First-principles data

Crystal & Space group & Case & Theory & Remark & Result \\
\hline
Ti(AsO₄)F & C2/c & n-type carriers & HSE06 with spin–orbit coupling & - & Seebeck coefficient at 900 K (doping 1e+18 per cm³) -823 μV/K; Seebeck coefficient at 900 K (doping 1e+19 per cm³) -624 μV/K; Seebeck coefficient at 900 K (doping 1e+20 per cm³) -426 μV/K; Seebeck coefficient at 900 K (doping 1e+21 per cm³) -231 μV/K \\
B₂CS & I4̄2d & - & r²SCAN & signs depend on the cell's orientation & second-harmonic coefficient (d14) -6.48 pm/V \\
Ca3Mg2Cu2As4 & P-3m1 & - & HSE06 with spin–orbit coupling & - & undoped Seebeck coefficient with scattering by density of states (600 K) 604 μV/K; undoped Seebeck coefficient with scattering by density of states (900 K) 436 μV/K \\
Bi₂WO₄(TeO₃)₂ & C2/c & - & r2SCAN+rVV10 & - & volume 14 Å³ per atom \\